r2SCAN predicts that amorphous Si45Mg29Al17B9 oxynitride with 25% N (remark: a learned potential made the glass) has a static dielectric constant of 7.37.